Simulation summary

[hybrid DFT (HSE06)] monoclinic Pd2RhO4 (C2/m): calculated energy gap for one spin direction = 1.20 eV